1. ZrSn2Se6 (No. 164), neutral native selenium interstitial (Se(i)), pure-element reservoirs, 36-atom supercell: rev-vdW-DF2 (remark: doubtful: it includes the strain energy of another functional's geometry) E_form 1.49 eV
2. In3AlP2As2 (No. 5), neutral aluminum antisite on the arsenic site (AlAs), pure-element reservoirs, 32-atom supercell: r2SCAN (remark: doubtful) E_form 2.99 eV
3. ScZn3InO6 (R3m), neutral O vacancy (site 4 of 6), 33-atom cell, from the pure elements: SOGGA (remark: doubtful: it includes the strain energy of another functional's geometry) E_form 5.80 eV
4. Au3GaAl2 (No. 11), neutral gold monovacancy (VAu) (next to 3 Al, 3 Au and 3 Ga), pure-element reservoirs, 24-atom supercell: PBEsol E_form 1.13 eV
5. TiMn2S6, neutral sulfur monovacancy (VS) (next to 2 Mn and 1 Ti) in a sheet, pure-element reservoirs, 27-atom supercell: r2SCAN E_form 1.35 eV
6. Ba5Bi3O (No. 69), neutral barium monovacancy (VBa) (12-fold site), pure-element reservoirs, 36-atom supercell: r2SCAN E_form 2.84 eV
7. NbPdGe (P-62m), neutral Nb vacancy, 27-atom cell, from the pure elements: LDA (remark: doubtful: it includes the strain energy of another functional's geometry) E_form 1.38 eV
8. Rh4ZnGe2 (No. 123), neutral zinc monovacancy (VZn), pure-element reservoirs, 28-atom supercell: PBEsol E_form 1.40 eV